Simulation summary

formula, symmetry, system, functional, remark, result
CH3C(CH3)NCCH3 on the Al-terminated (100) surface of NiAl, -, -, r²SCAN+rVV10//rev-vdW-DF2, the same calculation in rev-vdW-DF2 missed its lab check, "formation energy (against CH4(g), NH3(g) and H2(g)) 4.02 eV"
the reaction Al(hfac)Cl* → AlCl* + hfac* on Al/Cu-terminated η2-CuAl(001) (axes b < c < a), -, hfac: hexafluoroacetylacetonate, r²SCAN+rVV10//rev-vdW-DF2, this method puts whole depositions too far uphill, reaction energy (each species adsorbed separately) 1.39 eV
amorphous Ga-Zn oxide (Ga:Zn = 1:2), -, "O atom (bonded to 4 Zn at 1.95 to 2.01 Å), defect-free, quenched sample 7", LAK on r²SCAN geometries, such values missed their lab check; a learned potential made the glass, quadrupole coupling C_Q of ¹⁷O 1.66 MHz
clean p(2×2)-reconstructed Si0.5Ge0.5(100) surface with asymmetric dimers, -, "surface Si atom (bonded to 3 Ge, and to F of the adsorbate; 0.5 Å below the adsorbate-free surface's top heavy atom) beside reacted BF3 (split into BF2 (on Ge) and F (on Si)), adsorbed at an areal density of 0.82/nm²", HSE06 ΔSCF on r²SCAN+rVV10 geometries, "its lab check passed, but had no case like this; one random arrangement of the alloy; other products may be lower", "core-level Si 2p3/2 binding energy (from the vacuum level of the adsorbate-free surface, calibrated to one measured line) 105.30 eV; core-level Si 2p3/2 binding-energy shift (relative to the substrate's own line) 1.07 eV"
In2O3 in the amorphous phase, -, "O atom (bonded to 4 In; 3.82 Å from the defect) at interstitial H (charge -1; as a hydroxyl; nearest metals In at 2.6 Å, In at 2.7 Å, In at 2.7 Å, In at 2.9 Å and In at 3.5 Å)", r2SCAN meta-GGA, "not checked against measurements; a learned potential made the glass; it may ionize in a larger cell; metals trap two of the electrons, and in HSE06 such forms are almost never as stable as charge +1; includes a lasting rearrangement of the glass; without the cell's charged background, about 0.2 eV higher per unit of positive charge; with the core hole its sign may differ", initial-state O 1s binding-energy shift (relative to its element's mean in the defect-free film) 0.37 eV; initial-state O 1s binding-energy shift (relative to the same atom without the defect) -0.17 eV
rutile TiO2 with 1 Ti replaced by Lu and 1 interstitial hydrogen in a supercell of 16 formula units, -, "lowest-energy configuration found, relaxed to zero stress, space group P1, parent rutile axes with a ≤ b", DFT (PBEsol), "not checked against measurements; the rutile cell can't hold a distortion that may lower it; the cell is polar, so this may be a frozen ferroelectric's response; undoped rutile TiO2 comes out much too soft; includes local shifts around the defects", ionic polarization from formal charges 8.8 μC/cm²
h-BN, P63/mmc, "C on B's site next to N on B's site, at the measured lattice, charge -1, C1 symmetry", r2SCAN meta-GGA, the structure may be metastable in r2SCAN, bond length C-N (the shortest at the defect) 1.283 Å; mean distance from N to 2 N neighbours (for the defect's N) 1.456 Å; net spin moment 0 μB
a-InGaO (In:Ga = 1:2), -, "O atom (neighbours Ga at 1.85 Å (which has 4 O), Ga at 1.90 Å (5 O), In at 2.11 Å (5 O); 2.6 Å from the defect) at an O vacancy (charge +2; the missing O was bonded to 3 Ga; nearest metals Ga at 1.8 Å, Ga at 2.1 Å, Ga at 2.8 Å, In at 3.1 Å and Ga at 3.5 Å), 1 eV smearing, energy calibration from the experimental ZnO peak position", LAK with a full core hole on r²SCAN geometries, such values missed their lab check; a learned potential made the glass, onset of the O K-edge absorption (where the cross-section reaches 0.25 Mb) 532.63 eV; centroid of the O K-edge absorption (over 528 to 548 eV) 538.96 eV; peak energy of the O K-edge absorption (1st of 2 peaks) 534.6 eV; peak energy of the O K-edge absorption (2nd of 2 peaks) 541.2 eV
antiparallel bilayer of GaSe-type AlS on GaS in AbbA BaaB stacking, -, "stacking order: bottom → top, anions: uppercase, in-plane lattices: strained to match", r²SCAN+rVV10, not checked against measurements, valence band maximum relative to the vacuum above (at 0.20 of the way from Γ to K) -6.210 eV; share of the valence band maximum on layer 1 from the bottom 53 %; share of the valence band maximum on layer 2 from the bottom 47 %; conduction band minimum relative to the vacuum above (at M) -4.064 eV; share of the conduction band minimum on layer 1 from the bottom 11 %; share of the conduction band minimum on layer 2 from the bottom 89 %
OH adsorbate on Rh(111) with a preadsorbed Me-amd density of 2.5 nm⁻², -, "1.57 nm² cell, Me-amd: N,N'-dimethylacetamidinate", r²SCAN+rVV10//rev-vdW-DF2, the same calculation in rev-vdW-DF2 missed its lab check on clean surfaces; the slab's lower magnetic state isn't used; the clean surface's cell may differ in width, change in adsorption energy from the clean surface (positive if weaker) -0.01 eV
a-InZnO (In:Zn = 1:1), -, "In atom (bonded to 5 O; 2.95 Å from the defect) at an O vacancy holding two H (charge +2; as one H on metal and a hydroxyl; the missing O was bonded to 2 In and 2 Zn; nearest metals Zn at 1.9 Å, In at 2.1 Å, Zn at 2.6 Å, In at 3.0 Å and In at 3.6 Å)", HSE06 on r²SCAN geometries, "such values missed their lab check, which had only other elements; a learned potential made the glass", quadrupole coupling C_Q of ¹¹⁵In -111 MHz
diamond cubic Si, Fd-3m, "defect pair of iron at an interstitial site and a substitutional gold atom, charge 0, spin 3/2, about Cs symmetry, nucleus: Si with 4 Si at 2.34 to 2.41 Å and 1 Fe at 2.40 Å, 2.4 Å from the atom with the most spin, mean of 2 alike", r²SCAN on HSE06 geometries, -, net spin on the atom (in its Voronoi cell) 0.060 electrons
"lone Fe ad-atom directly on GaAs(110), with no layer in between", -, adsorbed without reacting with the surface, HSE06+D3(BJ)//r²SCAN+rVV10, the same calculation in r2SCAN+rVV10 missed its lab check, binding energy against the free atom (positive if bound) 1.96 eV
interstitial C near the SiO2/4H-SiC interfaces on both polar faces (model 3), -, "4.9 Å into the amorphous SiO2 from interface 1, the Si face, (0001), of 4H-SiC against SiO2, bonded to 1 O + 1 Si at charge +2, bonded to 1 O + 2 Si at charge -1", HSE06 hybrid DFT, one site in one model; includes a wider rearrangement of the stack; the defect moves or rebonds away from this site; not converged with the cell's size; its depth differs with its charge; this method missed its lab check; includes rebonding, mass-weighted displacement ΔQ between the charge states (+2/0) 11.2 amu^½ Å
Ti(C6H6)2* → Ti(C6H6)* + C6H6* step on Si-terminated C54 TiSi2(111) at an Cl pre-coverage of 8.8 nm⁻², -, simulation cell of 1.82 nm² in the surface plane, RPBE//rev-vdW-DF2, "the layer has a lower arrangement that the search missed; the barrier may be far too high, as the path may not begin at the reactant's lowest pose; the surface itself rearranges; the layer rearranges into a higher form than its reference, and a lower one may exist; may include a further rebuilding of the surface; any barrier to entering the layer is left out; DFT didn't follow the whole path", energy of the transition state relative to the gas-phase reactant 0.35 eV
"H_i near the SiO2/Si0.75Ge0.25(110) interface, Si0.75Ge0.25 strained to Si", -, "0.2 Å into the Si0.75Ge0.25 from interface 1, 1 Si neighbours at charge +1, 1 Si at charge -1", r2SCAN meta-GGA, one site in one model; a metastable level in HSE06; its rebonding leaves an atom further out short of a bond; its depth differs with its charge; the same calculation in HSE06 missed its lab check, transition level above valence band of Si0.75Ge0.25 (0/-1) 0.09 eV
Ge-I, -, "defect pair of a substitutional nitrogen atom and a substitutional gallium atom, lowest-energy configuration for each charge state", r2SCAN meta-GGA, -, "lowest principal value of the elastic dipole (positive if it expands the crystal) (charge -1, Fermi level at the valence band top) -11.3 eV; middle principal value of the elastic dipole (positive if it expands the crystal) (charge -1, Fermi level at the valence band top) -8.9 eV; highest principal value of the elastic dipole (positive if it expands the crystal) (charge -1, Fermi level at the valence band top) -8.9 eV"
PtSi, Pnma, "isostructural with MnP, axes chosen so that b < a < c, pulled parallel to [100], only the axial stress nonzero", r2SCAN meta-GGA, "in r2SCAN the structure is unstable, or nearly so, even before it's strained", distance between the Pt-Pt neighbours that the load stretches most (at 11.5% tensile strain) 3.190 Å; distance between the Pt-Pt neighbours that the load stretches most (at 12.5% tensile strain) 3.219 Å; distance between the Pt-Pt neighbours that the load stretches most (at 13.8% tensile strain) 3.253 Å; distance between the Pt-Pt neighbours that the load stretches most (at 15% tensile strain) 3.288 Å
HI* dissociation into H* and I* on Cl-covered Ru(0001) (6.9 Cl atoms nm⁻²), -, simulation cell of 1.02 nm² in the surface plane, harmonic transition-state theory on rev-vdW-DF2, this method missed its lab check on clean surfaces' barriers; any barrier to entering the layer is left out, "log10 of the reaction probability per collision from the gas (300 °C, if the layer doesn't block it) -1.1"
zincblende CdS, F-43m, substitutional bismuth impurity at the sulfur site, r2SCAN meta-GGA, this charge state isn't settled, "distance from the Bi atom to its nearest neighbour, Cd (charge +2) 3.07 Å; displacement of the Bi atom from the lattice site (charge +2) 0.04 Å"
CuAu-I ordered InGaAs2, P-4m2, "defect pair of hydrogen at an interstitial site and a substitutional beryllium impurity at the gallium site, In and Ga in alternate (001) planes (the real alloy is mostly random), charge 0, Cs symmetry, local vibrational mode: the 2nd highest of 6", r2SCAN meta-GGA, the cell may be too small, isotope shift of the harmonic wavenumber (D in place of the defect's H) -2.3 cm-1; harmonic H/D wavenumber ratio (D in place of the defect's H) 1.004
"rearranged form of bare monoclinic HfO2(001), then modified (added HCl: 11.4 per nm²)", -, "recoil ejection of H2O from the surface, H2O with 1 O-Hf bond to the surface given a translational kick straight out along the normal, its O starting 2.31 Å under the highest atom, in a 1.06 nm² cell at 0 K", r²SCAN molecular dynamics, not checked against measurements, outward kinetic energy left to the H2O once it has escaped (estimated after a recoil of 1.895 eV) 0.12 eV; outward kinetic energy left to the H2O once it has escaped (estimated after a recoil of 2.841 eV) 1.01 eV
TaP, I41md, "freestanding 3.04 nm thick membrane with (112) surface orientation, made, asymmetric slab of 28 atomic layers, Ta-terminated top surface, T = 300 K, transport along [11-1]", PBEsol on rescaled r²SCAN geometries, not checked against measurements; functionals differ widely on its moments, ballistic conductance per width (Fermi level shifted by -0.2 eV) 4.13 G₀/nm; ballistic conductance per width (Fermi level shifted by -0.1 eV) 4.36 G₀/nm; ballistic conductance per width (Fermi level shifted by +0.1 eV) 4.30 G₀/nm; ballistic conductance per width (Fermi level shifted by +0.2 eV) 5.42 G₀/nm
a-GaZnO (Ga:Zn = 5:1), -, "O atom (bonded to 3 Ga and 1 Zn; 3.74 Å from the defect) at interstitial H (charge -1; as H on metal; nearest metals Zn at 1.7 Å, Ga at 1.7 Å, Zn at 2.5 Å, Ga at 2.9 Å and Ga at 3.1 Å)", HSE06 on r²SCAN geometries, such values missed their lab check; a learned potential made the glass; usually not the lowest form at this charge, quadrupole coupling C_Q of ¹⁷O 3.68 MHz
zincblende ZnS, -, "defect pair of hydrogen at an interstitial site and a substitutional aluminum impurity at the zinc site, charge 0, C3v symmetry, local vibrational mode: the highest of 5, mainly a stretch of Al-H", PBEsol at r²SCAN's lattice, -, "harmonic wavenumber (64-site cell, one k-point) 1580 cm-1"
AlH2I(ads) → AlHI(ads) + H(ads) on Al/Cu-terminated θ-CuAl2(101), -, -, harmonic transition-state theory on rev-vdW-DF2, this method missed its lab check on barriers, "log10 of the forward rate constant in s⁻¹ (200 °C) 11.5; log10 of the forward rate constant in s⁻¹ (300 °C) 11.8; log10 of the forward rate constant in s⁻¹ (400 °C) 11.9; log10 of the backward rate constant in s⁻¹ (300 °C, per site at unit coverages) 9.9; log10 of the reaction probability per collision from the gas (300 °C) 0.0"
reaction of PtHCl(CO)2 with H2 to form PtH2(CO)2 and HCl in the gas phase, -, -, transition-state theory with Eckart tunneling on CCSD(T)//ωB97X-D3(BJ), "the same calculation in ωB97M-V missed its lab check on rates; its basis overbinds saddles with such heavy atoms, so the barrier is probably too low", "log10 of the rate constant in cm³ molecule⁻¹ s⁻¹ (100 °C, high-pressure limit) -29.9; log10 of the rate constant in cm³ molecule⁻¹ s⁻¹ (200 °C, high-pressure limit) -26.1; log10 of the rate constant in cm³ molecule⁻¹ s⁻¹ (300 °C, high-pressure limit) -23.7; log10 of the rate constant in cm³ molecule⁻¹ s⁻¹ (400 °C, high-pressure limit) -21.9"
regular Si-O bond near the interface of HfO2/nitrided SiO2 on Si(001), -, "1.4 Å into the amorphous SiO2 from interface 2, the first interface of SiO2 with HfO2, total charge 0, reaction: Si-O + H2O → Si-OH + H-O", r²SCAN + transition-state theory with a kT/h prefactor, one path at one site in one model; the reactants have a lower arrangement; not checked against measurements, log10 of the zero-point-corrected forward rate per second (at 125 °C) -0.3; log10 of the zero-point-corrected forward rate per second (at 400 °C) 5.3
SiH3N(CH3)2 adsorbed on Si-terminated NbSi2(10-12) precovered with 3.9 CH3O per nm², -, 1.53 nm² cell, rev-vdW-DF2, this method missed its lab check on clean surfaces; an adsorbed state may be short-lived; it may split as it lands, change in adsorption energy from the clean surface (positive if weaker) 0.52 eV
"bare CoSi2(111), ending in a Si-Co-Si trilayer", -, "ordered monolayer of the phosphonic acid C4H11O3P (R-PO(OH)2 → RPO3H* + ½ H2, R = butyl), 3.28 molecules per nm², 2 per cell", rev-vdW-DF2, not checked against measurements, work function of the uncoated surface 5.32 eV
LaAlO3 glass, -, "one He atom, at one cell's bottleneck, in a ring of 2 Al, 2 La and 4 O atoms, centred 1.83 Å from the nearest atom of the undisturbed glass, closest contact He to O 2.09 Å, at the transition state", r²SCAN+rVV10, "a learned potential made the glass; the top is approximate, as no saddle converged", Bader charge of He -0.06 e; largest displacement of an atom of the glass 0.27 Å; strain energy of the glass 0.28 eV
the aqueous equilibrium [Ti(C2O4)2(OH)2]²⁻ + C2H2O4 ⇌ [Ti(C2O4)3]²⁻ + 2 H2O, -, "ligand, in any protonation state: oxalate", LC-ωPBE-D3(BJ)/SMD//B3LYP-D4 with no outer waters, "not checked against measurements, and ωB97M-V/SMD's mean absolute error on binding constants is 9.3 log units", log10 of the equilibrium constant at 25 °C 6.4